Calculated properties

Within HSE06, Cd on Ga's site next to Cd on Ga's site in wurtzite GaN (P63mc) (charge -1, spin 1/2, about Cs symmetry, nucleus: N with 3 Ga at 1.90 to 1.92 Å and 1 Cd at 2.17 Å, 3.32 Å from the atom with the most spin) is found to have an a<sub>iso</sub>(¹⁴N) of 8.11 MHz, a nitrogen-14 anisotropic hyperfine parameter (A∥ − a)/2 of 5.82 MHz, a Voronoi spin population of the atom of 0.110 electrons, a s-orbital spin population in the atom's PAW sphere of 0.004 electrons and an integrated p spin density inside the atomic PAW sphere of 0.080 electrons.